First-principles data

CdSnSbBi in R3m, (11-20) surface, 4.7 Å film; PBE+D3(BJ); electron affinity χ: 3.90 eV
ZrTiP₂Cl₂, two-dimensional (2D) nanosheet; DFT (PBEsol) (remark: doubtful); electron affinity χ: 4.77 eV
(11-20) B$_{2}$NP surface in P3m1, No. 156, 7.2 Å thick layer; DFT-LDA; electron affinity χ: 4.18 eV
WMoS$_{4}$ in Cm, No. 8, two-dimensional crystal, 1-layer slab; PBE+D3(BJ); electron affinity χ: 3.98 eV
KCl, (110)-oriented film, thickness ≈ 9 Å; DFT (PBE); electron affinity χ: 1.50 eV
(100) SiO$_{2}$ surface in Pna2$_{1}$, No. 33, 10.2 Å thick layer; DFT (PBEsol); electron affinity χ: 4.55 eV [experiment: SiO2 (amorphous): electron affinity 0.9 eV (298 K)]
Al$_{2}$O$_{3}$, (0001)-oriented film, thickness ≈ 9 Å; SCAN; electron affinity χ: 1.41 eV
(11-20) Al$_{4}$P$_{2}$AsSb surface in R3m, No. 160, 4.0 Å thick layer; PBE+D3(BJ); electron affinity χ: 3.76 eV